Crystal, Space group, Method, Result
monoclinic HfZrTiN3, "C2, No. 5", PBEsol, calculated band-gap energy 0.00 eV
orthorhombic CdBe2S2Se, "C222, No. 21", PBEsol, B_0 86 GPa